Calculated properties

When Y6BiP3S2 (C2/m) is calculated with r2SCAN meta-GGA, the states at Fermi level with spin-orbit coupling is 0.29 per eV per atom.
We ran r2SCAN meta-GGA on MgHf2C (P63/mmc) and found that its states at Fermi level with spin-orbit coupling is 0.55 per eV per atom and its cohesive energy with spin-orbit coupling is 5.88 eV/atom.